Q: What does r2SCAN+U give for perovskite TlMnF3?
A: The specific isochoric heat capacity cv at T = 298 K is 0.363 kJ/(kg K).

Task: estimate the r2SCAN+rVV10 result for Zn2Sn2As3P [#5].
Answer: specific isochoric heat capacity cv at T = 298 K 0.298 kJ/(kg K)

Q: What does r²SCAN give for Li2AgSbS4 [#82]?
A: The specific isochoric heat capacity cv at T = 298 K is 0.479 kJ/(kg K).

Q: What does r²SCAN give for alpha-Si3N4?
A: The specific isochoric heat capacity cv at T = 298 K is 0.648 kJ/(kg K).

Q: What does r²SCAN give for K2ZnGe2O6 [C2221]?
A: The specific isochoric heat capacity cv at T = 298 K is 0.555 kJ/(kg K).

Q: What does r2SCAN+rVV10 give for Ba2MgSbAs [#36]?
A: The specific isochoric heat capacity cv at T = 298 K is 0.243 kJ/(kg K).

Q: What does r²SCAN give for CuNb(PO4)2 [#11]?
A: The specific isochoric heat capacity cv at T = 298 K is 0.571 kJ/(kg K).

Task: estimate the r2SCAN+rVV10 result for K2SmP2S7 [#5].
Answer: specific isochoric heat capacity cv at T = 298 K 0.507 kJ/(kg K)

Task: estimate the r²SCAN result for SrCaO2 [#166].
Answer: specific isochoric heat capacity cv at T = 298 K 0.545 kJ/(kg K)

Task: estimate the r2SCAN+rVV10 result for BaAl2Te4 [#125].
Answer: specific isochoric heat capacity cv at T = 298 K 0.235 kJ/(kg K)

Q: What does r2SCAN+rVV10 give for In2Te2S [#44]?
A: The specific isochoric heat capacity cv at T = 298 K is 0.231 kJ/(kg K).

Task: estimate the r2SCAN+U result for Ba2Co(OH)6 [P21/c].
Answer: specific isochoric heat capacity cv at T = 298 K 0.556 kJ/(kg K)

Q: What does r2SCAN+rVV10 give for KPt2Se3 [#166]?
A: The specific isochoric heat capacity cv at T = 298 K is 0.214 kJ/(kg K).

Task: estimate the r²SCAN result for AgPdF6 [#2].
Answer: specific isochoric heat capacity cv at T = 298 K 0.506 kJ/(kg K)

Task: estimate the r2SCAN+rVV10 result for CsTbCdTe3 [Cmcm].
Answer: specific isochoric heat capacity cv at T = 298 K 0.187 kJ/(kg K)

Task: estimate the r²SCAN result for SnSbF5 [#9].
Answer: specific isochoric heat capacity cv at T = 298 K 0.465 kJ/(kg K)

Q: What does r²SCAN give for Mg2SiO4 [#70]?
A: The specific isochoric heat capacity cv at T = 298 K is 0.849 kJ/(kg K).

Task: estimate the r2SCAN+rVV10 result for Cu3Mg(OH)6Cl2 [#164].
Answer: specific isochoric heat capacity cv at T = 298 K 0.714 kJ/(kg K)

Task: estimate the r2SCAN+rVV10 result for CsSr2Cl5 [#71].
Answer: specific isochoric heat capacity cv at T = 298 K 0.396 kJ/(kg K)

Q: What does r²SCAN give for KNa2YSi6O15 [#74]?
A: The specific isochoric heat capacity cv at T = 298 K is 0.706 kJ/(kg K).

Q: What does r²SCAN give for AlNb(PO4)2(SO4) [Cc]?
A: The specific isochoric heat capacity cv at T = 298 K is 0.653 kJ/(kg K).

Q: What does r2SCAN+rVV10 give for Tl4CdI6 [P4/mnc]?
A: The specific isochoric heat capacity cv at T = 298 K is 0.161 kJ/(kg K).

Q: What does r2SCAN+rVV10 give for Ba2Ag2HfSe5 [#12]?
A: The specific isochoric heat capacity cv at T = 298 K is 0.228 kJ/(kg K).

Task: estimate the r²SCAN result for Li2SeO4·H2O [P21].
Answer: specific isochoric heat capacity cv at T = 298 K 0.907 kJ/(kg K)